Computed values

| formula | symmetry | system | theory | remark | VBM depth below vacuum [eV] |
|---|---|---|---|---|---|
| orthorhombic Cu₂HgGeSe₂Te₂ | Fmm2 | (110)-oriented surface, 8.9 Å thin film | HSE | - | 5.1 |
| rhombohedral InAlSe₃ | R3m | nanosheet, 1-layer-thick film | r²SCAN+D3(BJ) | doubtful | 6.5 |
| orthorhombic LiO₂ | Pbca | (001)-oriented surface, 7.4 Å thin film | r²SCAN | - | 5.3 |
| hexagonal FrYO₂ | P6₃/mmc | (11-20)-oriented surface, 8.9 Å thin film | r²SCAN | - | 2.7 |
| rhombohedral MgBiO₃ | R-3 | (11-20)-oriented surface, 8.4 Å thin film | r²SCAN | - | 6.2 |
| cubic Cr₄SnS₈ | F-43m | (001)-oriented surface, 10.0 Å thin film | HSE | - | 6.1 |
| orthorhombic SrScCuSeTe₂ | Cmcm | (110)-oriented surface, 7.9 Å thin film | r²SCAN | - | 4.9 |
| monoclinic CdZn₂Se₃ | Cc | (010)-oriented surface, 6.1 Å thin film | DFT-LDA | - | 5.8 |
| Pb5SSe3Te | Cm | (010) surface, 8.7 Å film | DFT-LDA | - | 4.9 |
| trigonal Pb₂SnS₂Te | P-3m1 | (11-20)-oriented surface, 4.3 Å thin film | LAK | - | 4.9 |
| rhombohedral KTaO₃ | R-3 | (11-20)-oriented surface, 10.9 Å thin film | HISS | - | 8.1 |
| monoclinic SrCuBiS₃ | P2₁/m | (010)-oriented surface, 7.9 Å thin film | PBEsol+D3(BJ) | - | 4.4 |
| monoclinic Pb₄SnSe₅ | C2/m | (100)-oriented surface, 6.2 Å thin film | GGA-PBEsol | - | 4.3 |
| orthorhombic Cu₂SnSSe₂ | Cmc2₁ | (110)-oriented surface, 5.9 Å thin film | r²SCAN+D3(BJ)-ATM | - | 5.2 |
| orthorhombic K₂Ag₂GeSe₄ | Fddd | (010)-oriented surface, 10.2 Å thin film | rSCAN | - | 5.4 |
| monoclinic Ba₂AlSiP | P2₁/m | (010)-oriented surface, 13.0 Å thin film | r²SCAN | - | 2.9 |